La8Co3Ag2 [P2/m] by r²SCAN -> average La Bader charge 0.99 e, average Co Bader charge -1.63 e, average Ag Bader charge -1.50 e
lithium tartrate [Cc, No. 9] by r2SCAN+rVV10 shifted to the HSE06 gap -> threshold energy for direct absorption of 1 per micrometer 6.30 eV, calculated offset of the absorption onset above the band gap 0.06 eV, threshold energy for direct absorption of 10 per micrometer 6.66 eV, coefficient of direct absorption for 589 nm light 0.00 per μm, photovoltaic efficiency limit of a 0.5 μm film from direct optical transitions 0.0 %
Ti8C5 [R-3m] by r²SCAN -> ρλ along the worst axis 36.6 ×10⁻¹⁶ Ω m²
Cs2Mo3O(PO4)(P2O7)2 [P21/m] by r2SCAN+U -> n-type DOS effective mass 7.7 m_e, effective density of states in the conduction band at 300 K 5.4e+20 per cm³, energy of the next same-spin conduction band above the lowest conduction band 0.00 eV, hole eff. mass 17 m_e, hole density-of-states effective mass 6.5 m_e, effective valence band density of states (300 K) 4.1e+20 per cm³
Zr₂Au₄Zn₃ [C2/m, No. 12] by r²SCAN -> ε″ (interband, 3 eV) 13, ε″ (interband, 5 eV) 10
NaLi₄Zn₃F₁₂ [Im-3, No. 204] by r²SCAN -> magnetic moment on the zinc atom 0.11 Bohr magnetons, magnetic moment on the fluorine atom 0.06 Bohr magnetons
RbNaAgBi [P2₁/m, No. 11] by r2SCAN+rVV10 -> electron effective mass along [010] 0.13 m_e, electron effective mass me* along the a direction 0.62 m_e, conduction-band effective mass normal to the (001) plane 0.78 m_e
BaPtSi [P213] by r²SCAN -> Ba 5d partial density of states at the Fermi level per eV per Ba atom 0.20, Pt 5d partial density of states at the Fermi level per eV per Pt atom 0.10, Si 3p partial density of states at the Fermi level per eV per Si atom 0.24